crystal  symmetry  case  theory  remark  result
ordered Sn0.5Ge0.25Si0.25  #115  -  GFN1-xTB (tight binding)  -  B0 66 GPa
bismuth oxysulfide (Bi2O2S)  #139  -  PET-OMat-S (machine-learned potential)  -  atomic volume 18.1 Å^3/atom
LaAu  Cmcm  +1% biaxial strain in the (001) plane  PET-OMat-S (machine-learned potential)  without LO-TO splitting  highest Γ-point phonon frequency 108 1/cm
Ti3CN2  #65  -  rSCAN  doubtful: it includes the strain energy of another functional's geometry  ΔHf -1.69 eV per atom
ordered NiSi0.25Ge0.75  #6  biaxial ε∥ = +3%, (100) plane  r2SCAN  -  mean density of states in a window of roughly ±0.2 eV centred on EF 0.320 states/eV per atom
ordered Zn0.5Hg0.5S0.5Se0.5  #25  biaxial ε∥ = -3%, (001) plane  Stillinger-Weber (force field)  -  atomic volume 23.3 Å^3/atom
Ga3Al2AsSb4  Imm2  -  PBE0  -  calculated energy gap 1.64 eV
ordered GaSe0.25S0.75  #156  -  PBE+D3(BJ)  -  calculated minimum vertical band gap 1.337 eV